Within HISS, intermetallic Hf₄Mn₂Fe₃Co₃ (P-1) is found to have a net spin moment of 1.22 μ_B/atom.
Within r²SCAN, the (100) surface of Ti2Pt3Zn (C2/m) (12.3 Å film) is found to have a net spin moment of 0.10 μ_B/atom.